First-principles data

With optB88-vdW//rev-vdW-DF2, we obtain for the reaction Al(N(CH3)2)* → Al* + N(CH3)2* on Al/Sc-terminated Al3Sc(111) (remark: the same calculation in rev-vdW-DF2 missed its lab check) a barrier height from the adsorbed reactant to the transition state of 0.46 eV. With optB88-vdW//rev-vdW-DF2, we obtain for the loss of one Cl atom from adsorbed AlCl2I to the Al/Rh-terminated RhAl(110) surface, leaving AlClI* and Cl* (remark: the same calculation in rev-vdW-DF2 missed its lab check; a pose with a barely broken bond is lower; the saddle has no imaginary mode on a rigid slab; the top lies below the separated reactants or products) a barrier height from the adsorbed reactant to the transition state of 0.04 eV. Calculations on the bond scission of adsorbed Si3H8 that gives SiH3SiH2* and SiH3* on Si-terminated MoSi2(112) with the tetragonal crystal structure with rev-vdW-DF2 (remark: this method missed its lab check) yield a barrier height from the adsorbed reactant to the transition state of 0.53 eV and an ETS relative to the gas-phase reactant of -0.02 eV. Calculations on CH2N_ad → HCN_ad + H_ad on δ-Ni2Si (100) (Ni-terminated, axes b < a < c) with rev-vdW-DF2 (remark: this method missed its lab check) yield a barrier height from the adsorbed reactant to the transition state of 0.72 eV. Calculations on SiI3* dissociation to SiI2* + I* at the (111) surface of copper with optB88-vdW//rev-vdW-DF2 (remark: the same calculation in rev-vdW-DF2 missed its lab check; the path may rise further; only an estimate, as no saddle converged; further bonds break past the saddle) yield a barrier height from the adsorbed reactant to the transition state of 0.00 eV. With rev-vdW-DF2, we obtain for CCHCCHC* dissociation into CHCCHC* and C* on Rh(111) (remark: this method missed its lab check) a barrier height from the adsorbed reactant to the transition state of 1.15 eV. With RPBE//rev-vdW-DF2, we obtain for CH4* dissociation to CH3* + H* at the (321) surface of molybdenum (remark: the reactant is unbound in this method, so this means little) a barrier height from the adsorbed reactant to the transition state of 0.67 eV. With r2SCAN+rVV10//rev-vdW-DF2, we obtain for the reaction RuO(CH2CHCHCH2)* → Ru(CH2CHCHCH2)* + O* on Ru(0001) (remark: the same calculation in rev-vdW-DF2 missed its lab check) a barrier height from the adsorbed reactant to the transition state of 0.28 eV. With optB88-vdW//rev-vdW-DF2, we obtain for Ta(CH3O)(NH)* → Ta(CH3O)* + NH* on TaN(10-11) (ε phase, N-term.) (remark: the same calculation in rev-vdW-DF2 missed its lab check; the saddle has no imaginary mode on a rigid slab) a barrier height from the adsorbed reactant to the transition state of 0.74 eV. Calculations on the decomposition of adsorbed IrF to Ir and F adatoms on Ir(211) precovered with 16.4 × 10¹⁴ B atoms/cm² (in-plane cell area 1.09 nm²) with optB88-vdW//rev-vdW-DF2 (remark: the same calculation in rev-vdW-DF2 missed its lab check on clean surfaces' barriers; the saddle has no imaginary mode on a rigid slab; the surface itself rearranges) yield a barrier height from the adsorbed reactant to the transition state of 0.40 eV and a change in apparent activation energy relative to the clean surface, both measured from the gas phase of -0.95 eV. With rev-vdW-DF2, we obtain for dissociation of adsorbed CHNH into CNH* and H* on Si-terminated C54 TiSi2(111) (remark: this method missed its lab check) a barrier height from the adsorbed reactant to the transition state of 1.39 eV. With r2SCAN+rVV10//rev-vdW-DF2, we obtain for surface decomposition of SiHF* to SiH* + F* on the Si termination of Mo3Si(110) (remark: the same calculation in rev-vdW-DF2 missed its lab check) a barrier height from the adsorbed reactant to the transition state of 0.79 eV. Calculations on the transfer of one chlorine atom from adsorbed MoO(NH)Cl2 to the Mo/N-terminated β-Mo2N(001) surface to leave adsorbed MoO(NH)Cl with r2SCAN+rVV10//rev-vdW-DF2 (remark: the same calculation in rev-vdW-DF2 missed its lab check; the program warned about an electronic state; the top lies below the separated reactants or products) yield a barrier height from the adsorbed reactant to the transition state of 0.35 eV. Calculations on the loss of one H atom from adsorbed NH2 to the Al/Co-terminated CoAl(110) surface, leaving NH* and H* with rev-vdW-DF2 (remark: this method missed its lab check) yield a barrier height from the adsorbed reactant to the transition state of 0.51 eV. Calculations on the reaction CH3C* → CH3* + C* on Si-terminated PtSi(011) (axes b < a < c) with r2SCAN+rVV10//rev-vdW-DF2 (remark: the same calculation in rev-vdW-DF2 missed its lab check; the surface itself rearranges) yield a barrier height from the adsorbed reactant to the transition state of 2.82 eV. With RPBE//rev-vdW-DF2, we obtain for surface decomposition of Al(CH3)2Br* to Al(CH3)2* + Br* on the Al termination of Al3Ta(110) a barrier height from the adsorbed reactant to the transition state of 0.36 eV and an ETS relative to the gas-phase reactant of -0.29 eV. With rev-vdW-DF2, we obtain for C2H2* dissociation to CHC* + H* at the (110) surface of tungsten (remark: this method missed its lab check) a barrier height from the adsorbed reactant to the transition state of 1.15 eV and an ETS relative to the gas-phase reactant of -3.38 eV. Calculations on the reaction cyclo[CH(SiI)CHCHCHCH]* → cyclo[CH(Si)CHCHCHCH]* + I* on Si-terminated TaSi2(10-12) with optB88-vdW//rev-vdW-DF2 (remark: the same calculation in rev-vdW-DF2 missed its lab check; the barrier may be too low, as DFT didn't follow the whole path) yield a barrier height from the adsorbed reactant to the transition state of 0.12 eV. With r2SCAN+rVV10//rev-vdW-DF2, we obtain for the reaction Ru(acac)(CO)* → Ru(acac)* + CO* on Ru/Si-terminated CsCl-type RuSi(110) (acac: acetylacetonate) (remark: the same calculation in rev-vdW-DF2 missed its lab check) a barrier height from the adsorbed reactant to the transition state of 1.03 eV. Calculations on the elementary step Al(CH3)ClF* → AlClF* + CH3* on Al-terminated γ-phase TiAl(110) with r2SCAN+rVV10//rev-vdW-DF2 (remark: the same calculation in rev-vdW-DF2 missed its lab check; the slab's lower magnetic state isn't used) yield a barrier height from the adsorbed reactant to the transition state of 0.64 eV and an ETS relative to the gas-phase reactant of -1.38 eV. Calculations on the reaction SiCl4* → SiCl3* + Cl* on Si-terminated NbSi2(10-12) with r2SCAN+rVV10//rev-vdW-DF2 (remark: the same calculation in rev-vdW-DF2 missed its lab check) yield a barrier height from the adsorbed reactant to the transition state of 0.53 eV and an ETS relative to the gas-phase reactant of 0.12 eV. With RPBE//rev-vdW-DF2, we obtain for the dissociation of adsorbed CpH into adsorbed Cp and H on N/Ti-terminated TiN(100) (remark: the reactant is unbound in this method, so this means little) a barrier height from the adsorbed reactant to the transition state of 0.69 eV. With optB88-vdW//rev-vdW-DF2, we obtain for H loss from BHN(C(CH3)(NCH3))(CH3)* to give BN(C(CH3)(NCH3))(CH3)* + H* on the Co(0001) facet (remark: the same calculation in rev-vdW-DF2 missed its lab check) a barrier height from the adsorbed reactant to the transition state of 0.00 eV. Calculations on Al(Me-amd)Cl2(a) → AlCl2(a) + Me-amd(a) over NiAl(110) with Al/Ni termination (Me-amd: N,N'-dimethylacetamidinate) with rev-vdW-DF2 (remark: this method missed its lab check; the top lies below the separated reactants or products) yield a barrier height from the adsorbed reactant to the transition state of 0.37 eV and an ETS relative to the gas-phase reactant of -1.18 eV. With optB88-vdW//rev-vdW-DF2, we obtain for the CH2CCC* fragmentation step giving CH2C* + C2* on a NiSi(111) slab with an Ni/Si mixed termination (remark: the same calculation in rev-vdW-DF2 missed its lab check; the surface itself rearranges; the barrier may be far too high, as the path may not begin at the reactant's lowest pose) a barrier height from the adsorbed reactant to the transition state of 1.97 eV. Calculations on surface decomposition of SiHCH3* to SiCH3* + H* on the Si termination of tetragonal-phase WSi2(112) with rev-vdW-DF2 (remark: this method missed its lab check; the barrier may be too low, as DFT didn't follow the whole path) yield a barrier height from the adsorbed reactant to the transition state of 0.51 eV.